* Mn2AuAl [Pmmm]: PET-OMat-S (machine-learned potential) cell volume per atom 14.8 Å3/atom
* ordered Hg₀.₄Zn₀.₆S₀.₆Se₀.₄ [R3m, #160]: Stillinger-Weber (force field) Voigt–Reuss–Hill shear modulus 25.53 GPa, Young's modulus (Voigt–Reuss–Hill average) 68.78 GPa, C11 112.1 GPa, C12 57.23 GPa, C13 54.95 GPa, C33 115.3 GPa
* Mo₃ReS₈ [Imm2, #44], +2.4% [100] uniaxial strain: GFN1-xTB (tight binding) (remark: doubtful: it relaxed to a cell whose proportions differ from the given one's by over 8%) cell volume per atom 18.0 Å3/atom
* ordered In₀.₂Ga₀.₈ [P4/nbm, #125]: AM05 cell volume per atom 20.2 Å3/atom